According to DFT-r2SCAN, the (11-20) surface of TiNb3C3 (space group R3m) (4.6 Å film) has a surface energy σ of 3.2 J/m².
According to SevenNet-l3i5 (machine-learned potential), CuNi2W(110) surface (space group P4/mmm) (film 3.8 angstroms in thickness) has a surface energy σ of 2.4 J/m².
According to HISS, CSn2Y4(100) surface (space group I4/mmm) (film 7.1 angstroms in thickness) (remark: doubtful: it includes the strain energy of another functional's geometry) has a surface energy σ of 1.3 J/m².
According to PET-MAD-S 1.6 (machine-learned potential), AlCuGe(110) surface (space group F-43m) (film 6.1 angstroms in thickness) has a surface energy σ of 1.1 J/m².
According to MS-B86bl, the (110) surface of Hf3MoRu2 (space group P4/mmm) (11.4 Å film) (remark: doubtful: it includes the strain energy of another functional's geometry) has a surface energy σ of 2.5 J/m².
According to DFT (LDA), Cd4SSe3(010) surface (space group C2/m) (film 7.9 angstroms in thickness) (remark: doubtful: it includes the strain energy of another functional's geometry) has a surface energy σ of 0.7 J/m².
According to DFT (LDA), AlPd4(001) surface (space group P2_13) (film 9.9 angstroms in thickness) (remark: doubtful: it includes the strain energy of another functional's geometry) has a surface energy σ of 2.1 J/m².
At the SevenNet-l3i5 (machine-learned potential) level, the (001) surface of FeAs4 (space group C2/m) (4.6 Å film) shows a surface energy σ of 0.8 J/m².